crystal  system  theory  remark  barrier to diffusion (highest point of the easiest path through the glass, relative to the lowest site, median over 5 cells) [eV]  barrier to diffusion with zero-point energy (highest point of the easiest path through the glass, relative to the lowest site, median over 5 cells) [eV]
amorphous organosilicate dielectric (SiCOH) averaging 0.33 methyl groups per silicon atom (simulated as Si30C10O55H30)  one NO molecule  r²SCAN+rVV10  not checked against measurements; the glass is a bond-switching model; the search can miss sites where the gas takes an electron or reacts; in some cells the gas only turns or shifts at the saddle, or the top is approximate, as no saddle converged, or the barrier is only a lower bound for its path, or a lower site may be missing  0.56  0.57